{"formula": "short-circuited ZrN(111)/Zn0.67Mg0.33O(0001)/ZrN(111) capacitor with a wurtzite film and Zr-terminated electrodes", "case": "8 cation planes thick, ordered alloy with zigzag chains of the rarer cation, rock-salt ZrN strained to fit the film, single domain", "xc": "RPBE on r²SCAN+rVV10 geometries", "remark": "the same calculation in HSE06 missed its lab check; an interface reacted; carriers spilled into the film in r2SCAN+rVV10, so barriers and fields reflect a pinned band edge, not the interface", "conduction-band offset from the electrode Fermi level (P away from the interface) [eV]": -0.20, "electron barrier Φ_e at the interface with positive bound polarization charge [eV]": -0.87, "hole injection barrier at the electrode from which the polarization points away [eV]": 2.03, "hole Schottky barrier height with polarization pointing toward the interface [eV]": 2.69}
{"formula": "a shorted capacitor of polar (Pca21) Hf0.5Zr0.5O2 (001) between Au(110) electrodes", "case": "8 cation planes thick, ordered alloy, fcc Au strained to fit the film, abrupt single-domain model, polarization counted from cubic fluorite", "xc": "PBEsol with a finer k-mesh on r²SCAN+rVV10 geometries", "remark": "the same calculation in HSE06 missed its lab check; the electrode is strained by up to 6.0%; an electrode reconstructed", "conduction-band offset from the electrode Fermi level (P away from the interface) [eV]": 2.75, "electron barrier Φ_e at the interface with positive bound polarization charge [eV]": 2.84, "hole injection barrier at the electrode from which the polarization points away [eV]": 1.35, "hole Schottky barrier height with polarization pointing toward the interface [eV]": 1.27}
{"formula": "MFM capacitor at V = 0 (film: Pca21 ZrO2 (111), both electrodes: Ru (0001))", "case": "6 cation planes thick, hcp Ru strained to fit the film, abrupt single-domain model, polarization counted from cubic fluorite, with 1/2 O added and 1/2 H added for each outermost cation at its top interface, polarized toward the top interface", "xc": "TASK on r²SCAN+rVV10 geometries", "remark": "the same calculation in HSE06 missed its lab check", "conduction-band offset from the electrode Fermi level (P away from the interface) [eV]": 2.04, "electron barrier Φ_e at the interface with positive bound polarization charge [eV]": 2.74, "hole injection barrier at the electrode from which the polarization points away [eV]": 3.07, "hole Schottky barrier height with polarization pointing toward the interface [eV]": 2.38}
{"formula": "a shorted capacitor of monoclinic (P21/c) Hf0.5Zr0.5O2 (001) between O-ended RuO2(100) electrodes", "case": "8 cation planes thick, ordered alloy, clamped to the polar phase's lattice, twofold axis a along the polar phase's long axis, rutile RuO2 strained to fit the film, abrupt single-domain model", "xc": "r²SCAN+rVV10", "remark": "the same calculation in HSE06 missed its lab check", "average electron Schottky barrier of the top and bottom interfaces [eV]": 2.79, "p-type SBH (average of both contacts) [eV]": 1.56}
{"formula": "(001)-oriented tetragonal P4mm PbTiO3 sandwiched between a SrO-terminated SrRuO3(001) bottom electrode and a SrO-terminated SrMoO3(001) top electrode, electrodes shorted", "case": "17 cation planes thick, ending in TiO2, cubic perovskite SrRuO3 and cubic perovskite SrMoO3 strained to fit the film, abrupt single-domain model, polarized away from the top interface", "xc": "RPBE on r²SCAN+rVV10 geometries", "remark": "the same calculation in HSE06 missed its lab check; carriers spilled into the film in r2SCAN+rVV10, so barriers and fields reflect a pinned band edge, not the interface", "conduction-band offset from the electrode Fermi level (P away from the interface) [eV]": 0.68, "electron barrier Φ_e at the interface with positive bound polarization charge [eV]": -0.37, "hole injection barrier at the electrode from which the polarization points away [eV]": 1.05, "hole Schottky barrier height with polarization pointing toward the interface [eV]": 2.10}
{"formula": "wurtzite-phase AlN (0001) layer between two grounded Ru (0001) contacts", "case": "8 cation planes thick, hcp Ru strained to fit the film, abrupt single-domain model, with 2/3 N added for each outermost cation at its top interface, polarized away from the top interface", "xc": "LDA on r²SCAN+rVV10 geometries", "remark": "the same calculation in HSE06 missed its lab check", "conduction-band offset from the electrode Fermi level (P away from the interface) [eV]": 1.49, "electron barrier Φ_e at the interface with positive bound polarization charge [eV]": 2.74, "hole injection barrier at the electrode from which the polarization points away [eV]": 2.86, "hole Schottky barrier height with polarization pointing toward the interface [eV]": 1.61}
{"formula": "shorted FeCAP made of (001)-oriented Pca21 ZrO2 and (111)-oriented, titanium-terminated TiN electrodes", "case": "8 cation planes thick, rock-salt TiN strained to fit the film, abrupt single-domain model, polarization counted from cubic fluorite, with 1/2 O removed for each outermost cation at its top interface, polarized away from the top interface", "xc": "PBEsol on r²SCAN+rVV10 geometries", "remark": "the same calculation in HSE06 missed its lab check", "conduction-band offset from the electrode Fermi level (P away from the interface) [eV]": 0.69, "electron barrier Φ_e at the interface with positive bound polarization charge [eV]": 0.54, "hole injection barrier at the electrode from which the polarization points away [eV]": 3.19, "hole Schottky barrier height with polarization pointing toward the interface [eV]": 3.34}
{"formula": "wurtzite-phase ZnO (0001) layer between two grounded Ti (0001) contacts", "case": "8 cation planes thick, hcp Ti strained to fit the film, single domain", "xc": "PBEsol on r²SCAN+rVV10 geometries", "remark": "the same calculation in HSE06 missed its lab check; an electrode reconstructed; an interface reacted; carriers spilled into the film in r2SCAN+rVV10, so barriers and fields reflect a pinned band edge, not the interface", "conduction-band offset from the electrode Fermi level (P away from the interface) [eV]": -0.94, "electron barrier Φ_e at the interface with positive bound polarization charge [eV]": -0.45, "hole injection barrier at the electrode from which the polarization points away [eV]": 1.64, "hole Schottky barrier height with polarization pointing toward the interface [eV]": 1.15}
{"formula": "a shorted capacitor of polar (Pca21) Hf0.5Zr0.5O2 (001) between Ti-ended TiN(111) electrodes", "case": "8 cation planes thick, ordered alloy, at -1% biaxial strain, rock-salt TiN strained to fit the film, abrupt single-domain model, polarization counted from cubic fluorite", "xc": "PBEsol with a finer k-mesh on r²SCAN+rVV10 geometries", "remark": "the same calculation in HSE06 missed its lab check", "electron barrier Φ_e at the interface with positive bound polarization charge [eV]": 0.86}
{"formula": "shorted capacitor of polar (Pca21) Hf0.5Zr0.5O2 (001) on Ti-ended TiN(111) and under Nb-ended NbN(111)", "case": "8 cation planes thick, ordered alloy, rock-salt TiN and rock-salt NbN strained to fit the film, abrupt single-domain model, polarization counted from cubic fluorite, polarized away from the top interface", "xc": "LDA on r²SCAN+rVV10 geometries", "remark": "the same calculation in HSE06 missed its lab check; an electrode reconstructed; the film became distorted at an interface", "conduction-band offset from the electrode Fermi level (P away from the interface) [eV]": 0.80, "electron barrier Φ_e at the interface with positive bound polarization charge [eV]": 0.30, "hole injection barrier at the electrode from which the polarization points away [eV]": 3.16, "hole Schottky barrier height with polarization pointing toward the interface [eV]": 3.66}
{"formula": "(0001)-oriented wurtzite Al0.67Sc0.33N between shorted (110)-oriented tungsten electrodes", "case": "8 cation planes thick, ordered alloy with zigzag chains of the rarer cation, bcc W strained to fit the film, abrupt single-domain model, with 1/3 N removed for each outermost cation at its top interface, polarized toward the top interface", "xc": "PBEsol on r²SCAN+rVV10 geometries", "remark": "the same calculation in HSE06 missed its lab check", "conduction-band offset from the electrode Fermi level (P away from the interface) [eV]": 0.76, "electron barrier Φ_e at the interface with positive bound polarization charge [eV]": 0.89, "hole injection barrier at the electrode from which the polarization points away [eV]": 2.08, "hole Schottky barrier height with polarization pointing toward the interface [eV]": 1.95}
{"formula": "a shorted capacitor of tetragonal (P4mm) PbTiO3 (001) between Rh(001) electrodes", "case": "16 cation planes thick, ending in TiO2 below and PbO above, fcc Rh strained to fit the film, abrupt single-domain model, polarized away from the top interface", "xc": "r²SCAN+rVV10", "remark": "the same calculation in HSE06 missed its lab check; carriers spilled into the film in r2SCAN+rVV10, so barriers and fields reflect a pinned band edge, not the interface", "conduction-band offset from the electrode Fermi level (P away from the interface) [eV]": 0.92, "electron barrier Φ_e at the interface with positive bound polarization charge [eV]": -0.40, "hole injection barrier at the electrode from which the polarization points away [eV]": 1.05, "hole Schottky barrier height with polarization pointing toward the interface [eV]": 2.37}
{"formula": "short-circuited TiN(111)/Al0.67Sc0.33N(0001)/TiN(111) capacitor with a wurtzite film and Ti-terminated electrodes", "case": "8 cation planes thick, ordered alloy with zigzag chains of the rarer cation, rock-salt TiN strained to fit the film, single domain, with Y in place of all the outermost cations at its top interface, polarized away from the top interface", "xc": "RPBE on r²SCAN+rVV10 geometries", "remark": "the same calculation in HSE06 missed its lab check; the electrode is strained by up to 5.6%; carriers spilled into the film in r2SCAN+rVV10, so barriers and fields reflect a pinned band edge, not the interface", "conduction-band offset from the electrode Fermi level (P away from the interface) [eV]": -0.68, "electron barrier Φ_e at the interface with positive bound polarization charge [eV]": 1.76, "hole injection barrier at the electrode from which the polarization points away [eV]": 3.86, "hole Schottky barrier height with polarization pointing toward the interface [eV]": 1.42}
{"formula": "shorted capacitor of tetragonal (P42/nmc) HfO2 (100) between RuAl(110) electrodes", "case": "8 cation planes thick, clamped to the polar phase's lattice, pseudocubic indices, fourfold axis in the plane along the polar phase's long axis, CsCl-type RuAl strained to fit the film, abrupt single-domain model", "xc": "RPBE on r²SCAN+rVV10 geometries", "remark": "the same calculation in HSE06 missed its lab check; the film's middle turned polar", "average electron Schottky barrier of the top and bottom interfaces [eV]": 1.42, "p-type SBH (average of both contacts) [eV]": 3.16}
{"formula": "short-circuited TiN(111)/AlN(0001)/TiN(111) capacitor with a wurtzite film and Ti-terminated electrodes", "case": "8 cation planes thick, rock-salt TiN strained to fit the film, abrupt single-domain model, with 1/3 N added for each outermost cation at its top interface, polarized away from the top interface", "xc": "HSE06 band edges on the r²SCAN+rVV10 line-up", "remark": "this method missed its lab check", "conduction-band offset from the electrode Fermi level (P away from the interface) [eV]": 3.07, "electron barrier Φ_e at the interface with positive bound polarization charge [eV]": 2.60, "hole injection barrier at the electrode from which the polarization points away [eV]": 2.59, "hole Schottky barrier height with polarization pointing toward the interface [eV]": 3.06}
{"formula": "shorted capacitor of polar (Pca21) Hf0.5Zr0.5O2 (001) on Ti-ended TiN(111) and under Pd(111)", "case": "8 cation planes thick, ordered alloy, rock-salt TiN and fcc Pd strained to fit the film, abrupt single-domain model, polarization counted from cubic fluorite, polarized toward the top interface", "xc": "PBEsol with a finer k-mesh on r²SCAN+rVV10 geometries", "remark": "the same calculation in HSE06 missed its lab check; the top electrode is strained by up to 5.4%", "conduction-band offset from the electrode Fermi level (P away from the interface) [eV]": 1.02, "electron barrier Φ_e at the interface with positive bound polarization charge [eV]": 3.06, "hole injection barrier at the electrode from which the polarization points away [eV]": 3.10, "hole Schottky barrier height with polarization pointing toward the interface [eV]": 1.06}